compound  symmetry  system  functional  remark  result
rhombohedral barium titanate  -  scandium on the titanium site (ScTi)  DD-RSH-CAM  this method missed its lab check  highest stable charge 1 e; lowest stable charge -1 e
silicon carbodiimide nitride  Aea2  platinum on the carbon site (PtC)  hybrid DFT (HSE06)  -  highest stable charge 1 e